Simulation summary

In8Te2Se3S3 [Pm] was studied in r²SCAN+D3(BJ), where its length of lattice vector a equals 6.975 Å, its b equals 4.045 Å and its cell parameter along the c axis equals 17.17 Å.